We ran r²SCAN on Sr2Pd3In2 (C2/m, monoclinic) and found that its ħω_p (intraband, unscreened) is 4.32 eV, its minimum principal-axis bare plasma energy ħω_p,min is 3.28 eV, its energy of the lowest plasmon mode is 10.15 eV, its plasmonic quality factor −ε_1/ε_2 at 633 nm is 0.64, its solar absorptance α_s (opaque) is 36 % and its visible light transmittance of a 10 nm film is 40 %. We ran r²SCAN on Cu4Au2Al (I4/mmm, tetragonal) and found that its ħω_p (intraband, unscreened) is 6.34 eV, its minimum principal-axis bare plasma energy ħω_p,min is 5.95 eV, its plasmonic quality factor −ε_1/ε_2 at 633 nm is 1.1, its solar absorptance α_s (opaque) is 27 %, its visible light transmittance of a 10 nm film is 38 % and its hyperbolic window width is 0.00 eV. When PdVS2 (R-3m, rhombohedral) is calculated with r²SCAN, the ħω_p (intraband, unscreened) is 2.81 eV, the energy of the lowest plasmon mode is 21.68 eV, the solar absorptance α_s (opaque) is 49 %, the visible light transmittance of a 10 nm film is 34 % and the interband ε_2 averaged over 800–2500 nm is 31. We ran r²SCAN+rVV10 on GeTeSe (Pmm2, orthorhombic) and found that its ħω_p (intraband, unscreened) is 2.85 eV, its minimum principal-axis bare plasma energy ħω_p,min is 2.33 eV, its energy of the lowest plasmon mode is 1.32 eV, its width of the transparent window on the high-energy side of the plasmon is 0.29 eV, its solar absorptance α_s (opaque) is 67 % and its visible light transmittance of a 10 nm film is 48 %. We ran r²SCAN on FePd2Pt2 (I4/mmm, tetragonal) and found that its ħω_p (intraband, unscreened) is 6.13 eV, its plasmonic quality factor −ε_1/ε_2 at 633 nm is 0.77, its solar absorptance α_s (opaque) is 26 %, its visible light transmittance of a 10 nm film is 19 % and its interband ε_2 averaged over 800–2500 nm is 61. We ran r²SCAN on Ta3InC (Cmcm, orthorhombic) and found that its ħω_p (intraband, unscreened) is 3.33 eV, its minimum principal-axis bare plasma energy ħω_p,min is 3.13 eV, its energy of the lowest plasmon mode is 19.84 eV, its solar absorptance α_s (opaque) is 46 %, its visible light transmittance of a 10 nm film is 24 % and its hyperbolic window width is 0.00 eV. When YPt2ZnGa (I-4m2, tetragonal) is calculated with r²SCAN, the ħω_p (intraband, unscreened) is 5.66 eV, the minimum principal-axis bare plasma energy ħω_p,min is 5.07 eV, the energy of the lowest plasmon mode is 13.54 eV, the plasmonic quality factor −ε_1/ε_2 at 633 nm is 0.83, the solar absorptance α_s (opaque) is 33 % and the visible light transmittance of a 10 nm film is 44 %. When TaNiAu (C2/m, monoclinic) is calculated with r²SCAN, the ħω_p (intraband, unscreened) is 3.98 eV, the minimum principal-axis bare plasma energy ħω_p,min is 2.88 eV, the energy of the lowest plasmon mode is 13.77 eV, the solar absorptance α_s (opaque) is 46 %, the visible light transmittance of a 10 nm film is 18 % and the hyperbolic window width is 0.00 eV.